First-principles data

We ran r2SCAN on the (101) facet of tetragonal Rh₄Pt₅Zn (space group P4/mmm) (8.1 Å thick) and found that its mean density of states in a window of roughly ±0.2 eV centred on E_F is 1.447 states/eV per atom.

We ran PBEsol on rhombohedral In₃Se (space group R3̄m) and found that its mean density of states in a window of roughly ±0.2 eV centred on E_F is 0.379 states/eV per atom and its average Fermi velocity is 9.314 10⁵ m/s.

We ran HSE06 on monoclinic Li₃AsSSe₃ (space group Cm) and found that its hole conductivity effective mass (directional harmonic mean) is 1.123 m0.

We ran HSE06 on a silicon atom occupying a phosphorus lattice site (Si_P) (site 1 of 2) in tetragonal Al₄P₂AsSb (space group I4̄) (1 in every 8 substituted) (remark: doubtful) and found that its computed largest spacing between adjacent energy levels near the Fermi level is 0.722 eV and its net magnetic moment of the simulation cell (spin only) is 1 μ_B.

We ran r2SCAN+rVV10 on Pt substituting for Mo in 2H-MoS2 (space group P63/mmc) (1 in 8) and found that its a-axis lattice constant is 3.211 Å, its unit cell dimension c is 12.41 Å, its average distance from the impurity site to the 6 nearest atoms is 2.435 Å and its change in average atomic volume is 1.830 %.

When monoclinic PtPd₃Sb (space group C2/m) is calculated with rMS-RPBEl, the mean density of states in a window of roughly ±0.4 eV centred on E_F is 0.657 states/eV per atom.

We ran PET-OMat-S (machine-learned potential) on the (101̄0) facet of trigonal Fe₅Sn (space group P3̄m1) (3.5 Å thick) and found that its surface energy σ is 2.07 J m⁻².

We ran PBEsol on Zr2NbAg (space group P4/mmm) and found that its lowest zone-centre optic mode frequency (negative when imaginary) is 117.5 1/cm.

When Y2Zn3Ge (space group Fmmm) is calculated with optPBE-vdW, the mean density of states in a window of roughly ±0.4 eV centred on E_F is 0.544 states/eV per atom.

When an indium atom occupying a gold lattice site (In_Au) in tetragonal Ca₂PtAu (space group P4/mmm) (1 in every 8 substituted) is calculated with r2SCAN, the substitution energy E_sub is 0.83 eV.

When the (010) surface of CoNi5 (space group Cmmm) (10.4 Å film) is calculated with r2SCAN, the net spin moment is 0.93 Bohr magnetons per atom.

We ran HSE06 on monoclinic LaPd (space group P2₁/m) and found that its mean density of states in a window of roughly ±0.4 eV centred on E_F is 0.623 states/eV per atom.

We ran HSE06 on the (110) surface of HfTiAuCu (space group P4mm) (11.6 Å film) and found that its mean density of states in a window of roughly ±0.2 eV centred on E_F is 0.509 states/eV per atom.

We ran MACE-MPA-0 (machine-learned potential) on orthorhombic Cu₂HgGeS₂Te₂ (space group Fmm2) and found that its lowest zone-centre optic mode frequency (negative when imaginary) is 26.11 1/cm.

We ran r2SCAN on a neutral vacancy on the oxygen sublattice (V_O) (4-fold site) in tetragonal CdSnWO₆ (space group P4₂nm) (36-atom cell, μ_i = μ_i(pure element)) and found that its formation energy is 3.94 eV.

When the (010) facet of monoclinic La₃Pt₄Ge₂ (space group C2/m) (6.5 Å thick) is calculated with vdW-DF-cx (remark: doubtful: it includes the strain energy of another functional's geometry), the surface energy σ is 1.54 J m⁻².

When the (101) facet of tetragonal Hf₃Zn₂ (space group P4/mmm) (9.5 Å thick) is calculated with PBEsol, the mean density of states in a window of roughly ±0.2 eV centred on E_F is 0.881 states/eV per atom.

When an antimony atom occupying a silicon lattice site (Sb_Si) in triclinic SiSTe (space group P1̄) (1 in every 12 substituted) is calculated with r2SCAN+D3(BJ), the largest local magnetic moment (spin contribution) is 0.162 μ_B.

When the (100) facet of monoclinic Sr₂GaSbP (space group P2₁/m) (20.9 Å thick) is calculated with r2SCAN+SOC, the mean density of states in a window of roughly ±0.2 eV centred on E_F is 0.393 states/eV per atom.

We ran HSE06 on orthorhombic Mg₅S₃Te₂ (space group Immm) and found that its E_form is -1.28 eV atom⁻¹.

When a neutral Mo-on-Nb antisite in Nb3Mo5 (space group Im-3m) (32-atom cell, Nb-rich) is calculated with r2SCAN+SOC, the formation energy is 0.40 eV.

When the (100) facet of tetragonal Cd₅S₄Te (space group I4̄m2) (6.3 Å thick) is calculated with PET-MAD-S 1.6 (machine-learned potential), the surface energy σ is 0.43 J m⁻².

When a neutral Co-on-Rh antisite (next to 6 La and 1 Pt) in La6Rh2CoPt (space group R3) (30-atom cell) is calculated with PBEsol, the mean density of states in a window of roughly ±0.4 eV centred on E_F is 0.760 states/eV per atom.

When a neutral vacancy on the indium sublattice (V_In) in cubic TaFe₄In (space group F4̄3m) (24 atoms per supercell) is calculated with r2SCAN, the mean density of states in a window of roughly ±0.4 eV centred on E_F is 0.789 states/eV per atom, the spin polarization around the Fermi energy is -27.13 %, the net magnetic moment of the simulation cell (spin only) is 31.79 μ_B and the largest local magnetic moment (spin contribution) is 2.516 μ_B.